Calculated properties

formula & space group & system & functional & remark & result \\
\hline
Mg14MnGa & P-6m2 & neutral Mn-on-Mg antisite (next to 12 Mg), 48-atom cell & HSE06 & - & total magnetic moment per cell 17.76 Bohr magnetons; largest single-site spin moment (m_max) 4.638 Bohr magnetons \\
RhPd2Cu9 & P4/mmm, No. 123 & platinum incorporated on the palladium sublattice (Pt_Pd), 1 in 8 & r²SCAN+D3(BJ)-ATM & - & substitution energy E_sub -0.25 eV \\
In2PSb & Amm2, No. 38 & (110) facet, 3.6 Å film & HSE06 & doubtful: it includes the strain energy of another functional's geometry & surface energy 0.23 J m⁻² \\
MoFe3Si2 & P4/mmm & - & AM05 & - & calculated energy band gap 0.00 eV \\
Hf3ZrC2N2 & C2/m, No. 12 & neutral hafnium vacancy (V_Hf) (next to 2 C and 4 N), 32-atom cell & r2SCAN & - & density of electronic states g(E) within roughly 0.4 eV on either side of the Fermi level 0.161 states/eV per atom \\
PdHg & P213, No. 198 & (001) facet, 10.4 Å film & WC & - & E_vac − EF 4.17 eV \\
K2NaGaH6 & Fm-3m & - & LDA & - & calculated energy band gap 0.52 eV \\
CrPS3Te & C2/m & sheet, 1 layer & mTASK & - & E_vac − E_CBM 4.60 eV \\
Ge3P4 & P-43m, No. 215 & silicon incorporated on the germanium sublattice (Si_Ge), 1 in 24 & r²SCAN+SOC & - & substitution energy E_sub -0.37 eV \\
Ba2ScSnO6 & Fm-3m & Bi substituting for Sn, 1 in 4 & HSE06 & - & density of electronic states g(E) within roughly 0.4 eV on either side of the Fermi level 0.542 states/eV per atom \\
V2WMoTe8 & Pmm2, No. 25 & selenium incorporated on the tellurium sublattice (Se_Te) (next to 2 Mo and 1 V), 1 in 16 & rVV10 & - & unit-cell edge length a 3.603 Å; b lattice parameter 13.79 Å; c-axis lattice parameter 6.294 Å; mean distance between the dopant and its 3 nearest neighbours 2.560 Å; relative change in volume per atom -1.205 % \\
Sc2Ag2Al & Cmmm, No. 65 & (110) facet, 12.6 Å film & PBEsol & - & density of electronic states g(E) within roughly 0.2 eV on either side of the Fermi level 0.959 states/eV per atom \\
RuO2 & C2/m, No. 12 & chlorine incorporated on the oxygen sublattice (Cl_O) (site 1 of 3), 1 in 24 & BEEF-vdW & - & density of electronic states g(E) within roughly 0.4 eV on either side of the Fermi level 0.632 states/eV per atom \\
Y2Co2Ga & P4/mbm, No. 127 & neutral gallium vacancy (V_Ga), 30-atom cell & r²SCAN+rVV10 & - & density of electronic states g(E) within roughly 0.4 eV on either side of the Fermi level 0.817 states/eV per atom; spin polarisation in the vicinity of the Fermi level -33.63 %; total magnetic moment per cell 11.71 Bohr magnetons; largest single-site spin moment (m_max) 1.415 Bohr magnetons \\
Mg2Zn2SiGeO8 & Cm, No. 8 & - & LAK & doubtful: it includes the strain energy of another functional's geometry & ΔE_mix vs. Cm MgZnSiO4 and Cm MgZnGeO4 3.797 meV per atom \\
RhPd4Cu5 & P4/mmm, No. 123 & neutral copper vacancy (V_Cu) (site 2 of 3), 40-atom cell, from the pure elements & MACE-MPA-0 (machine-learned potential) & - & defect formation enthalpy ΔHf 1.14 eV \\
BaZnGa & P63/mmc, No. 194 & - & r²SCAN+SOC & - & density of electronic states g(E) within roughly 0.2 eV on either side of the Fermi level 0.805 states/eV per atom \\
Rb2LiVS4 & Fddd & (010) surface, 9.8 Å film & HSE06 & - & E_vac − E_VBM 5.62 eV \\
Sr2Pt6BSb & R-3m, No. 166 & carbon incorporated on the boron sublattice (C_B), 1 in 4 & r2SCAN & doubtful & density of electronic states g(E) within roughly 0.4 eV on either side of the Fermi level 0.318 states/eV per atom \\
Rh2NiGe & Fm-3m, No. 225 & (110) facet, 8.3 Å film & PBEsol & - & E_vac − EF 4.94 eV \\
A15 Nb3Al & - & antimony incorporated on the aluminum sublattice (Sb_Al), 1 in 8 & TM & - & density of electronic states g(E) within roughly 0.4 eV on either side of the Fermi level 1.225 states/eV per atom \\
B3P2As & Pmm2, No. 25 & germanium incorporated on the boron sublattice (Ge_B) (site 2 of 4), 1 in 12 & r2SCAN & - & substitution energy E_sub 2.90 eV \\
Sn5Ge2Si5 & P1, No. 1 & lead incorporated on the tin sublattice (Pb_Sn) (site 1 of 5), 1 in 10 & HSE06 & doubtful: it includes the strain energy of another functional's geometry & substitution energy E_sub 0.57 eV \\
BiSb2GaSe6 & - & 2D form & HSEsol & - & calculated max. energy gap near EF 0.994 eV; calculated HOMO-LUMO gap 0.994 eV \\
V3AgS6 & R-3, No. 148 & (11-20) facet, 10.9 Å film & PBEsol & - & E_vac − EF 5.64 eV \\
ZrTi2PdO & I4/mcm, No. 140 & chlorine incorporated on the oxygen sublattice (Cl_O), 1 in 6 & HSE06 & - & density of electronic states g(E) within roughly 0.4 eV on either side of the Fermi level 0.575 states/eV per atom \\
Rh5Ni4 & I4/mmm, No. 139 & (101) facet, 9.9 Å film & PBEsol & - & total magnetic moment per atom 0.28 μB/atom \\
MgY2S3 & I4/mmm, No. 139 & (001) facet, 8.2 Å film & HSE03 & doubtful: it includes the strain energy of another functional's geometry & surface energy 0.94 J m⁻² \\
Cd5ZnS4Se2 & Pmm2 & neutral Cd vacancy (next to 3 S and 1 Se), 24-atom cell, from the pure elements & r²SCAN+D3(BJ) & - & defect formation enthalpy ΔHf 4.34 eV \\
TiCu2Ga & Fm-3m, No. 225 & (110) facet, 4.2 Å film & HSE06 & - & density of electronic states g(E) within roughly 0.2 eV on either side of the Fermi level 0.626 states/eV per atom \\
LaY2BiTe2 & C2/m & - & PET-OMAD-S (machine-learned potential) & - & volume per atom 30.3 Å³ per atom \\
Ir2CoNiRh2Al8 & Imm2, No. 44 & - & PBEsol & - & volume per atom 14.1 Å³ per atom \\